First-principles data

Crystal, Symmetry, Theory, Result
RaCuSF, "P4/nmm, #129", r²SCAN, me* 0.46 m₀
MnSnO4, "I41md, #109", r2SCAN+U, number of electrons in occupied 2p states per O atom 5.0; occupied O 2p band center relative to the valence band maximum -2.87 eV
CeThTiN4, "Cmcm, #63", r2SCAN shifted to the HSE06 gap, index of refraction for a-polarized light (589 nm) 3.62; refractive index nb at 589 nm 4.30; index of refraction along c at a wavelength of 589 nm 3.45
Sr2Sc2O5, "C2/m, #12", GW (G0W0 from r2SCAN), calculated bandgap energy 5.80 eV
CaIr2AlSi, "P4/nmm, #129", r²SCAN, Im ε_inter at ħω = 0.5 eV 44; Im ε_inter at ħω = 0.75 eV 43; Im ε_inter at ħω = 1 eV 32; Im ε_inter at ħω = 1.25 eV 23; Im ε_inter at ħω = 1.5 eV 20; Im ε_inter at ħω = 2 eV 19
Ba2CuZn6Al, "R-3m, #166", r²SCAN, mean atoms-in-molecules (AIM) basin volume for Ba 28.5 Å^3; mean atoms-in-molecules (AIM) basin volume for Cu 17.3 Å^3; mean atoms-in-molecules (AIM) basin volume for Zn 20.4 Å^3; mean atoms-in-molecules (AIM) basin volume for Al 20.6 Å^3
TlTmSe2, "R-3m, #166", r2SCAN+rVV10, mean atoms-in-molecules (AIM) basin volume for Tl 30.0 Å^3; mean atoms-in-molecules (AIM) basin volume for Tm 15.2 Å^3; mean atoms-in-molecules (AIM) basin volume for Se 32.7 Å^3
PtCu, "P-6m2, #187", r²SCAN, R at λ = 450 nm 59 %; R at λ = 550 nm 60 %; R at λ = 633 nm 65 %; R at λ = 650 nm 66 %
Rh2Se3, "P-31c, #163", r²SCAN, solar absorptance αs (opaque) 50 %; T_vis of a 10 nm film 27 %; width of the hyperbolic region 0.00 eV; avg. Im ε_inter for λ from 800 to 2500 nm 28
Ir2AuGa2, P4/mbm, r²SCAN, ρλ along the worst axis 14.6 ×10⁻¹⁶ Ω m²
Tl2SnClF5, "I4mm, #107", r2SCAN+rVV10, energy above hull (E_hull) 46 meV atom⁻¹; cohesive energy 3.80 eV/atom; mass per unit volume 6.40 g/cm³; SOC-corrected formation energy -2.202 eV/atom
HfCu4In, "F-43m, #216", r²SCAN, electronic density of states at the Fermi level N(EF) 0.50 per eV per atom
RuAuAl2, "Cmmm, #65", r²SCAN, Ru-4d N(EF) per eV per Ru atom 0.60; Au-5d N(EF) per eV per Au atom 0.091; Al-3p N(EF) per eV per Al atom 0.19
CuZrTiS4, "Imma, #74", r²SCAN, principal component of the electric field gradient at the copper site -1.21 ×10²¹ V/m²; Cu-site field-gradient asymmetry parameter 0.73; size of the Cu NMR quadrupolar coupling CQ 6.42 MHz; maximum copper nuclear quadrupole resonance (NQR) frequency 3.49 MHz; principal component of the electric field gradient at the zirconium site 1.37 ×10²¹ V/m²; Zr-site field-gradient asymmetry parameter 0.37
Y2Au5Zn3, "Cmc21, #36", r²SCAN, Y-4d N(EF) per eV per Y atom 0.88; Au-5d N(EF) per eV per Au atom 0.066; Zn-3d N(EF) per eV per Zn atom 0.007
BaCo(PO4)2, "R-3, #148", r2SCAN+U, B/G 1.40; longitudinal sound velocity 5.58 km s⁻¹; transverse sound velocity 3.37 km s⁻¹; average speed of sound 3.73 km s⁻¹; Debye characteristic temperature 483 K; minimum lattice contribution to the thermal conductivity 1.3 W/(m K)
Ce3Sn, Pm-3m, r²SCAN, magnetization 0.50 T; spin polarisation at the Fermi level 41 %
Sc2Ir5ZnSi2, "P4/mbm, #127", r²SCAN, unscreened free-carrier plasma energy ħω_p 3.12 eV; minimum unscreened ħω_p over polarizations 1.59 eV; lowest bulk plasmon energy 20.12 eV; solar absorptance αs (opaque) 43 %; T_vis of a 10 nm film 24 %; width of the hyperbolic region 0.00 eV
C4H9N, P21/c, r2SCAN+rVV10, hole effective mass at 19° from the a* axis 2.1 m₀; hole effective mass along the b axis 2.7 m₀; hole effective mass at 19° from the c axis 27 m₀
europium chlorapatite (Eu5(PO4)3Cl), -, r²SCAN, mean atomic volume 14.4 Å³/atom
Ti2Ir2Au, "P4/mbm, #127", r²SCAN, reflectance dip wavelength 460 nm; R_min at the reflectivity dip 50 %
BaIrN, "P42/mmc, #131", r²SCAN, electronic density of states at the Fermi level N(EF) 0.33 per eV per atom
CdGa2SnAs4, "I-42m, #121", HSE06, "calculated Eg^dir 0.63 eV; calculated E_gap with SO coupling 0.51 eV; calculated direct gap Eg,dir with spin-orbit coupling included 0.51 eV"
Ti2TaW2Mo4, C2/m, r²SCAN, mean atomic volume 16.0 Å³/atom
SrIn3, Pmmn, r²SCAN, Sr-4d N(EF) per eV per Sr atom 0.36; In-5s N(EF) per eV per In atom 0.069; In-5p N(EF) per eV per In atom 0.28
C5H7N3, "P212121, #19", r2SCAN+rVV10, incompressibility 18 GPa
TiCr2Mn3, P4/mmm, r²SCAN, stiffness matrix element C11 143 GPa; stiffness matrix element C12 55.9 GPa; stiffness matrix element C13 48.9 GPa; stiffness matrix element C33 130 GPa; stiffness matrix element C44 87.9 GPa; stiffness matrix element C66 79.3 GPa
La3ZnN3, "P4/mmm, #123", r²SCAN, distance between the nearest zinc and nitrogen atoms 1.96 angstrom; distance between the nearest lanthanum and nitrogen atoms 2.52 angstrom
Sr4TiMo3O12, "P2/m, #10", r2SCAN+U, me* 1.10 m₀
Ag3SbBr2Cl6, "C2/m, #12", r2SCAN+rVV10, hole effective mass along the b axis 1.1 m₀; hole effective mass at 16° from the a* axis 1.2 m₀; hole effective mass at 16° from the c axis 4.9 m₀
Pt9Zn2In, "P4/mmm, #123", r²SCAN, average QTAIM charge of Pt -0.31 e; average QTAIM charge of Zn 0.81 e; average QTAIM charge of In 1.15 e
K2NaBAs2, "C2/m, #12", r2SCAN+rVV10 shifted to the HSE06 gap, refractive index nb at 589 nm 2.13; refractive index along c* at a wavelength of 589 nm 2.69; index of refraction for a-polarized light (589 nm) 2.94